Crystal; Method; Remark; E_ads (vs. isolated atom, negative = bound) [eV]
a single Rh adatom on Ru(10-10); r²SCAN+rVV10; "this method missed its lab check on metal adatoms; the slab's magnetism may be an artefact"; -5.591
one Ti atom adsorbed on bare β-Mo2N-type tetragonal W2N(001); r²SCAN+rVV10; "this method missed its lab check on metal adatoms; the adatom is metastable, as it's lower once it enters or rearranges the surface; the slab's magnetism may be an artefact; the surface is metastable, as it has a lower form"; -4.745
lone Ru adatom on a coherently strained 2 ML Ru overlayer on Ir(111); RPBE; "the same calculation in r2SCAN+rVV10 missed its lab check on metal adatoms; the added element's arrangement is assumed"; -4.971
a single Ru adatom on W(110) with Cr in a quarter of its top layer; PBEsol; "the same calculation in r2SCAN+rVV10 missed its lab check on metal adatoms; the added element's arrangement is assumed"; -7.779
lone Rh adatom on an Pb-doped Rh(111) surface (1/4 of top-layer sites substituted); PBEsol; "the same calculation in r2SCAN+rVV10 missed its lab check on metal adatoms; the added element's arrangement is assumed"; -4.804
a single Co adatom on Cu(111) under 1.5% of biaxial compression; r²SCAN+rVV10; this method missed its lab check on metal adatoms; -3.128
lone F adatom on otherwise adsorbate-free α-Al2O3(0001); PBEsol; not checked against measurements; -3.744
single copper adatom on titanium (0001) subjected to 1.5% in-plane biaxial compression; RPBE; the same calculation in r2SCAN+rVV10 missed its lab check on metal adatoms; -3.061
lone Mo adatom on an Ga-doped Mo(110) surface (1/4 of top-layer sites substituted); RPBE; "the same calculation in r2SCAN+rVV10 missed its lab check on metal adatoms; the added element's arrangement is assumed"; -4.326
tantalum adatom on platinum (111); RPBE; the same calculation in r2SCAN+rVV10 missed its lab check on metal adatoms; -7.456
isolated iridium adatom on the (110) surface of tantalum subjected to 3% tensile biaxial strain; PBEsol; the same calculation in r2SCAN+rVV10 missed its lab check on metal adatoms; -8.990
manganese adatom on aluminum (111); PBEsol; the same calculation in r2SCAN+rVV10 missed its lab check on metal adatoms; -2.514
Si monomer on the bare TiN(111) surface with Ti termination; r²SCAN+rVV10; "not checked against measurements; the program warned about an electronic state; the slab's magnetism may be an artefact"; -5.315
isolated N atom on a single MoS2 layer; PBEsol; "not checked against measurements; the adatom is metastable, as it's lower once it enters or rearranges the surface"; -1.761
isolated Au adatom on H-covered Si(111) (H bound 1:1 to the top-layer Si atoms); PBEsol; "the same calculation in r2SCAN+rVV10 missed its lab check on metal adatoms; it has partly or wholly broken a bond of the surface"; -1.764
single cobalt adatom supported on monolayer HfS2 in the 1T phase; PBEsol; the same calculation in r2SCAN+rVV10 missed its lab check on metal adatoms; -4.853